crystal	case	functional	remark	result
amorphous ternary oxide containing indium and gallium in a mole ratio of 1 to 5	Ga atom (bonded to 4 O; to 5 O without the defect; 3.97 Å from the defect) at an O vacancy (charge +2; the missing O was bonded to 3 Ga; nearest metals Ga at 2.1 Å, Ga at 2.4 Å, Ga at 3.0 Å, Ga at 3.1 Å and Ga at 3.6 Å)	HSE06 on r2SCAN geometries	such values missed their lab check; a learned potential made the glass; includes a lasting rearrangement of the glass	quadrupole coupling C_Q of ⁷¹Ga 27.5 MHz
non-crystalline In–Ga–Zn oxide with [In]:[Ga]:[Zn] = 1:4:1	Ga atom (bonded to 5 O; to 4 O without the defect; 2.34 Å from the defect) at interstitial H (charge +1; as a hydroxyl; nearest metals Ga at 2.3 Å, Ga at 2.4 Å, Ga at 2.7 Å, Ga at 3.0 Å and Ga at 3.0 Å)	LAK on r2SCAN geometries	such values missed their lab check; a learned potential made the glass	quadrupole coupling C_Q of ⁷¹Ga -32.9 MHz
amorphous ternary oxide containing indium and gallium in a mole ratio of 1 to 2	Ga atom (bonded to 5 O; 3.37 Å from the defect) at interstitial H (charge +1; as a hydroxyl; nearest metals Ga at 2.3 Å, In at 2.7 Å, Ga at 3.1 Å, In at 3.3 Å and Ga at 3.3 Å)	HSE06 on r2SCAN geometries	such values missed their lab check; a learned potential made the glass	quadrupole coupling C_Q of ⁷¹Ga 15.3 MHz
amorphous ternary oxide containing gallium and zinc in a mole ratio of 2 to 1	Ga atom (bonded to 4 O; to 5 O without the defect; 2.21 Å from the defect) at an O vacancy holding one H (charge +1; as H on metal; the missing O was bonded to 2 Ga and 2 Zn; nearest metals Ga at 2.2 Å, Zn at 2.4 Å, Ga at 2.4 Å, Zn at 2.6 Å and Ga at 3.5 Å)	HSE06 on r2SCAN geometries	such values missed their lab check; a learned potential made the glass	quadrupole coupling C_Q of ⁷¹Ga -18.1 MHz
amorphous ternary oxide containing gallium and zinc in a mole ratio of 5 to 1	Ga atom (bonded to 5 O at 1.89 to 1.97 Å), defect-free, quenched sample 3	HSE06 on r2SCAN geometries	such values missed their lab check; a learned potential made the glass	quadrupole coupling C_Q of ⁷¹Ga 18.2 MHz
non-crystalline In–Ga–Zn oxide with [In]:[Ga]:[Zn] = 1:3:6	Ga atom (bonded to 4 O; 2.39 Å from the defect) at an O vacancy holding two H (charge +2; as one H on metal and a hydroxyl; the missing O was bonded to 4 Zn; nearest metals Zn at 1.8 Å, Zn at 2.1 Å, Zn at 2.7 Å, Zn at 2.9 Å and Ga at 3.5 Å)	LAK on r2SCAN geometries	such values missed their lab check; a learned potential made the glass	quadrupole coupling C_Q of ⁷¹Ga 25.0 MHz
non-crystalline In–Ga–Zn oxide with [In]:[Ga]:[Zn] = 1:2:1	Ga atom (bonded to 4 O; 3.45 Å from the defect) at an O vacancy (charge 0; the missing O was bonded to 1 In and 2 Zn; nearest metals Zn at 1.6 Å, In at 1.6 Å, Zn at 1.9 Å, Ga at 3.4 Å and Ga at 3.6 Å)	LAK on r2SCAN geometries	such values missed their lab check; a learned potential made the glass	quadrupole coupling C_Q of ⁷¹Ga 22.1 MHz
amorphous ternary oxide containing gallium and zinc in a mole ratio of 1 to 1	Ga atom (bonded to 4 O at 1.81 to 1.95 Å) (the lower in coupling of 2 such), defect-free, quenched sample 5	HSE06 on r2SCAN geometries	such values missed their lab check; a learned potential made the glass	quadrupole coupling C_Q of ⁷¹Ga -18.6 MHz
amorphous ternary oxide containing indium and gallium in a mole ratio of 2 to 1	Ga atom (bonded to 5 O at 1.90 to 2.10 Å), defect-free, quenched sample 4	HSE06 on r2SCAN geometries	such values missed their lab check; a learned potential made the glass	quadrupole coupling C_Q of ⁷¹Ga 26.5 MHz
amorphous ternary oxide containing indium and gallium in a mole ratio of 3 to 1	Ga atom (bonded to 5 O; 3.75 Å from the defect) at an O vacancy holding one H (charge +1; as H on metal; the missing O was bonded to 3 In and 1 Ga; nearest metals In at 2.0 Å, In at 2.1 Å, Ga at 2.1 Å, In at 2.7 Å and Ga at 3.7 Å)	HSE06 on r2SCAN geometries	such values missed their lab check; a learned potential made the glass	quadrupole coupling C_Q of ⁷¹Ga 9.3 MHz
non-crystalline In–Ga–Zn oxide with [In]:[Ga]:[Zn] = 2:3:1	Ga atom (bonded to 4 O; 2.89 Å from the defect) at interstitial H (charge +1; as a hydroxyl; nearest metals Zn at 2.3 Å, Ga at 2.6 Å, In at 2.6 Å, In at 2.7 Å and Ga at 2.9 Å)	HSE06 on r2SCAN geometries	such values missed their lab check; a learned potential made the glass; the sign means little, as η is near 1	quadrupole coupling C_Q of ⁷¹Ga 18.8 MHz
amorphous In-Ga oxide (In:Ga = 1:1)	Ga atom (bonded to 5 O; to 4 O without the defect; 3.84 Å from the defect) at an O vacancy (charge +2; the missing O was bonded to 4 In; nearest metals In at 2.1 Å, In at 2.2 Å, In at 2.2 Å, In at 2.2 Å and Ga at 3.4 Å)	HSE06 on r2SCAN geometries	such values missed their lab check; a learned potential made the glass	quadrupole coupling C_Q of ⁷¹Ga 15.6 MHz
amorphous Ga2O3	Ga atom (bonded to 6 O at 1.95 to 2.07 Å), defect-free, quenched sample 7	r2SCAN	such values missed their lab check; a learned potential made the glass	quadrupole coupling C_Q of ⁷¹Ga -6.2 MHz; field-gradient asymmetry η 0.54
non-crystalline In–Ga–Zn oxide with [In]:[Ga]:[Zn] = 3:2:1	Ga atom (bonded to 4 O; 3.04 Å from the defect) at an O vacancy (charge +2; the missing O was bonded to 1 In, 2 Ga and 1 Zn; nearest metals In at 2.3 Å, Ga at 2.3 Å, Ga at 2.4 Å, Zn at 2.9 Å and Ga at 3.0 Å)	HSE06 on r2SCAN geometries	such values missed their lab check; a learned potential made the glass	quadrupole coupling C_Q of ⁷¹Ga 9.4 MHz
amorphous ternary oxide containing gallium and zinc in a mole ratio of 1 to 2	Ga atom (bonded to 4 O; 3.74 Å from the defect) at interstitial H (charge -1; as H on metal; nearest metals Zn at 1.7 Å, Zn at 1.7 Å, Zn at 2.6 Å, Ga at 2.7 Å and Zn at 2.7 Å)	r2SCAN	such values missed their lab check; a learned potential made the glass; usually not the lowest form at this charge	quadrupole coupling C_Q of ⁷¹Ga -7.3 MHz; field-gradient asymmetry η 0.66